Task: estimate the LDA result for a bilayer of H-MoSeTe (Se-Mo-Te from the bottom) on H-MoSeTe (Te-Mo-Se from the bottom) in AbA AbA stacking (sites lettered from the bottom, anions in capitals) (remark: not checked against measurements).
Answer: energy relative to AbA BcB stacking 92.11 meV per unit cell and interlayer spacing between the facing atomic planes 3.755 Å